Calculations on ordered GaP0.5As0.5 [No. 160] (at the lattice parameters of In2PAs) with PBE yield a mean nearest-neighbor separation of 2.595 Å and an average Ga-site bond length (4 nearest neighbors) of 2.630 Å.
Calculations on HfZn2Ge [No. 123] with PBEsol yield a formation energy of -0.34 eV per atom.